Calculated properties

Ca3Al2Ge2 in Immm was studied in phonons alone in PBEsol, at 300 K, where its electronic mean free path ℓ at T = 300 K equals 9.3 nm.

CaAg5P in P4/nmm was studied in phonons alone in PBEsol, at 300 K, where its electronic mean free path ℓ at T = 300 K equals 42.2 nm.

Within phonons alone in PBEsol, at 300 K, CsCl-type AlPd is found to have an electronic mean free path ℓ at T = 300 K of 13.5 nm.

MoAs₂ in #12 was studied in phonons alone in PBEsol, at 300 K, where its electronic mean free path ℓ at T = 300 K equals 5.0 nm.

Within phonons alone in PBEsol, at 300 K, CaIr2Si2 in I4/mmm is found to have an electronic mean free path ℓ at T = 300 K of 15.0 nm.

ZrSiTe in #129 was studied in phonons alone in r²SCAN, at 300 K, where its electronic mean free path ℓ at T = 300 K equals 15.0 nm.

Within phonons alone in PBEsol, at 300 K, Sn₄AgCuNi₂ in #164 is found to have an electronic mean free path ℓ at T = 300 K of 13.3 nm.

Cd₂Pt in #123 was studied in phonons alone in PBEsol, at 300 K, where its electronic mean free path ℓ at T = 300 K equals 21.7 nm.

Within phonons alone in PBEsol, at 300 K, CdAu₅ in #189 is found to have an electronic mean free path ℓ at T = 300 K of 22.0 nm.

Within phonons alone in PBEsol, at 300 K, Pt₂Mg₂Ca in #123 is found to have an electronic mean free path ℓ at T = 300 K of 22.1 nm.

Within phonons alone in PBEsol, at 300 K, Al₂Rh₃Mg₂ in #139 is found to have an electronic mean free path ℓ at T = 300 K of 70.9 nm.

B2 IrSc in #221 was studied in phonons alone in PBEsol, at 300 K, where its electronic mean free path ℓ at T = 300 K equals 90.0 nm.

δ-NbH₂ was studied in phonons alone in PBEsol, at 300 K, where its electronic mean free path ℓ at T = 300 K equals 7.5 nm.

ScIrGe in Pnma was studied in phonons alone in PBEsol, at 300 K, where its electronic mean free path ℓ at T = 300 K equals 5.5 nm.

LiPt2Be in Fm-3m was studied in phonons alone in r²SCAN, at 300 K, where its electronic mean free path ℓ at T = 300 K equals 38.5 nm.

Within phonons alone in r²SCAN, at 300 K, AuTcSc₂ in #225 is found to have an electronic mean free path ℓ at T = 300 K of 29.1 nm.

Within phonons alone in PBEsol, at 300 K, BaIr2In9 in P6/mmm is found to have an electronic mean free path ℓ at T = 300 K of 13.3 nm.

Within phonons alone in PBEsol, at 300 K, Lu₂PS in #166 is found to have an electronic mean free path ℓ at T = 300 K of 11.1 nm.

hexagonal OsB was studied in phonons alone in PBEsol, at 300 K, where its electronic mean free path ℓ at T = 300 K equals 13.5 nm.

Within phonons alone in PBEsol, at 300 K, ZnIr₂Ta in #139 is found to have an electronic mean free path ℓ at T = 300 K of 14.6 nm.

Within phonons alone in PBEsol, at 300 K, Nb₂CAs MAX phase in #194 is found to have an electronic mean free path ℓ at T = 300 K of 7.6 nm.

Hf₂P₃Se in #99 was studied in phonons alone in PBEsol, at 300 K, where its electronic mean free path ℓ at T = 300 K equals 6.5 nm.

Within phonons alone in PBEsol, at 300 K, SnSc₄CN₂ in #156 is found to have an electronic mean free path ℓ at T = 300 K of 9.7 nm.

Within phonons alone in PBEsol, at 300 K, Al₅RhTh₃ in #189 is found to have an electronic mean free path ℓ at T = 300 K of 7.2 nm.

Hf2BTe in P63/mmc was studied in phonons alone in PBEsol, at 300 K, where its electronic mean free path ℓ at T = 300 K equals 6.0 nm.

Within phonons alone in PBEsol, at 300 K, Cu₂Ca₂K in #187 is found to have an electronic mean free path ℓ at T = 300 K of 26.2 nm.

In₃La in #221 was studied in phonons alone in PBEsol, at 300 K, where its electronic mean free path ℓ at T = 300 K equals 8.4 nm.

TiSi in Cmcm was studied in phonons alone in PBEsol, at 300 K, where its electronic mean free path ℓ at T = 300 K equals 16.0 nm.

Within phonons alone in PBEsol, at 300 K, GaNbTi₂B₄ in #156 is found to have an electronic mean free path ℓ at T = 300 K of 12.5 nm.

Within phonons alone in PBEsol, at 300 K, SnNi₂Y₂ in #71 is found to have an electronic mean free path ℓ at T = 300 K of 4.8 nm.

Within phonons alone in PBEsol, at 300 K, Ru₂LaSi₂ in #139 is found to have an electronic mean free path ℓ at T = 300 K of 10.5 nm.

CuLuGe in #186 was studied in phonons alone in PBEsol, at 300 K, where its electronic mean free path ℓ at T = 300 K equals 22.9 nm.